First-principles data

GeSi₂N₄ (space group Pm), substitutional C impurity at the N site (site 4 of 8), C doping level: 6.25%; PBEsol; lattice constant a 7.799 Å; lattice constant b 2.986 Å; lattice constant c 7.774 Å; mean distance from the doped site to its 3 nearest neighbours 1.824 Å; change in volume per atom 1.345 %
Zn₂Hg₃MgS₆ (space group P3m1), neutral S self-interstitial, periodic cell with 36 atoms; PBE; largest shift of a host atom 1.099 Å
VZr₃C₄ (space group Pm3̄m); PBEsol; density of states within about 0.4 eV of the Fermi level 0.370 states/eV per atom
Li5Bi (space group R32), (10-10) surface, 6.1 Å film; PBE; density of states within about 0.2 eV of the Fermi level 0.411 states/eV per atom
Nb, (110) slab, ~9 Å thick, outermost Nb replaced by Au; PBE; mean distance to the nearest neighbour 2.793 Å; height between the outermost atoms 6.796 Å; distance from a replaced site to the nearest atom of the rest of the film 2.824 Å
TiHf₂CN₂ (space group I4/mmm), neutral vacant C site, periodic cell with 30 atoms; PBE; density of states within about 0.4 eV of the Fermi level 0.309 states/eV per atom
Heusler SnFe₂Ti (space group Fm3̄m), neutral vacant Sn site, 32-atom supercell, referenced to the pure elements; LDA (remark: doubtful: it includes the strain energy of another functional's geometry); defect formation energy 7.45 eV
ilmenite NbLiO₃, (0001) slab, 4.7-Å-thick slab; PBEsol; calculated band gap 4.09 eV; vs observed: bulk NbLiO3 (trigonal, R3c): band gap 4.0 eV
BiSb₃Se₂S₂Te₂, two-dimensional (2D) nanosheet; PBEsol (remark: doubtful: it includes the strain energy of another functional's geometry); energy of mixing from BiSb3Se4Te2 and BiSb3S4Te2 as such sheets 1.524 meV/atom
CdZn₂S₃ (space group Cmc2₁); Stillinger-Weber (force field); energy of mixing from ZnS and CdS in the P63mc structure 10.23 meV/atom
ordered BSi₆.₅Sn₇.₅ (space group P1), intermediate pair; LDA (remark: doubtful: it includes the strain energy of another functional's geometry); interaction energy of the pair (negative for attraction) 0.051 eV
ZnGaInO₄ (space group R3m), substitutional Sb impurity at the Zn site, 1/4 substitution; PET-OMat-S (machine-learned potential); substitution energy 2.53 eV